First-principles data

Ni5Ga2Si (I4/mmm) by DFT-r2SCAN => calculated band gap 0.00 eV
CaMn2I6 (P-31m, no. 162) by DFT-r2SCAN => largest spin moment on one atom 4.647 μB
ZrHf2S6 (P-31m, no. 162) by rev-vdW-DF2 => elastic constant C33 40.19 GPa, elastic constant C44 11.28 GPa, Poisson's ratio (Hill average) 0.214
CaZnIn2N2 (Imma) by AM05 (remark: doubtful) => density of states within about 0.4 eV of the Fermi level 0.131 states/eV per atom
Mo3Cu4Al4 (Cm, no. 8), gold substituting for copper (AuCu) (site 4 of 4), 1 out of 12 by OFR2 (remark: doubtful: it includes the strain energy of another functional's geometry) => substitution energy 0.06 eV
Sn3Te (P4/mmm, no. 123) by DFT-r2SCAN => lattice constant a 4.389 Å, lattice constant c 6.228 Å
MnZnF4(010) surface (P2_1/c, no. 14), slab thickness = 9.6 Å by HSEsol (remark: not the ground state) => calculated band gap 3.86 eV
SbTeCl, neutral vacancy on the antimony sublattice (VSb) in a sheet, 36 atoms/cell by HSE06+D3(BJ) (remark: doubtful) => ionization energy 5.66 eV
RbMgBi(100) surface (P4/nmm, no. 129), slab thickness = 9.9 Å by WC => electron affinity 2.80 eV
Fr2HgF2Cl2 (I4/mmm, no. 139) by DFT-HSE06 => volume 29.8 Å³/atom
Ag2Te2Se (C2/m) by DFT-HSE06 => density of states within about 0.2 eV of the Fermi level 0.451 states/eV per atom
IrAlO4(100) surface (Cmmm, no. 65), slab thickness = 6.2 Å by DFT-r2SCAN => surface energy 2.19 J/m2